- Be_Ti substitutional defect in amorphous Ti47N33O20, averaged over sites: PBEsol on r²SCAN geometries (remark: not checked against measurements; a learned potential made the glass; only 2 sites gave a value; sites were chosen for an easy hop of the host's atom) barrier to hop into a neighbouring Ti vacancy 0.44 eV
- Ga_Ti substitutional defect in amorphous Ti42Si8N50, averaged over sites: RPBE on r²SCAN geometries (remark: not checked against measurements; a learned potential made the glass; sites were chosen for an easy hop of the host's atom) barrier to hop into a neighbouring Ti vacancy 0.54 eV
- Na on Ti's site in amorphous Ru50Ti50, mean over sites: RPBE on r²SCAN geometries (remark: not checked against measurements; a learned potential made the glass; other atoms move most in some hops; some hops don't start from their lowest state; only 1 site gave a value; sites were chosen for an easy hop of the host's atom) barrier to hop into a neighbouring Ti vacancy 0.05 eV